DFT results

Crystal  Space group  Case  Method  Remark  Result
baddeleyite (zirconium dioxide)  -  interstitial H complexed with a C substitutional on O, net charge +1, at the O lattice position having 3 Zr atoms 2.05 to 2.16 Å away  r2SCAN  such values missed their lab check, which had only other elements  initial-state ΔE_B(Zr 3d), defective minus perfect crystal, for a single atom 2.3 Å from the defect centre (lower signed value of 2 site types there) -0.35 eV; initial-state ΔE_B(Zr 3d) w.r.t. perfect crystal (one atom at r = 2.3 Å from defect center, higher-valued of 2 site types at this r) -0.21 eV; initial-state ΔBE(Zr 3d) vs. defect-free crystal (single atom at r = 2.8 Å from defect center) 0.28 eV; initial-state ΔBE(Zr 3d) vs. defect-free crystal (single atom at r = 3.0 Å from defect center) 0.41 eV; initial-state ΔBE(Zr 3d) vs. defect-free crystal (single atom at r = 3.2 Å from defect center) 0.27 eV; initial-state ΔBE(Zr 3d) vs. defect-free crystal (single atom at r = 3.6 Å from defect center) 0.29 eV
HZO  Pc  Si substitutional on Hf, polar orthorhombic phase, alternating Hf/Zr (001) layers, charge state 0  r2SCAN  such values missed their lab check, which had only other elements  initial-state ΔBE(Zr 3d) vs. defect-free crystal (single atom at r = 3.4 Å from defect center) 0.28 eV; initial-state ΔBE(Hf 4f) vs. defect-free crystal (single atom at r = 3.4 Å from defect center) 0.15 eV; initial-state ΔE_B(Zr 3d), defective minus perfect crystal, for a single atom 3.5 Å from the defect centre (lower signed value of 2 site types there) -0.03 eV; initial-state ΔE_B(Zr 3d) w.r.t. perfect crystal (one atom at r = 3.5 Å from defect center, higher-valued of 2 site types at this r) 0.21 eV; initial-state ΔE_B(Zr 3d), defective minus perfect crystal, for a single atom 3.9 Å from the defect centre (lower signed value of 2 site types there) -0.34 eV; initial-state ΔE_B(Zr 3d) w.r.t. perfect crystal (one atom at r = 3.9 Å from defect center, higher-valued of 2 site types at this r) -0.20 eV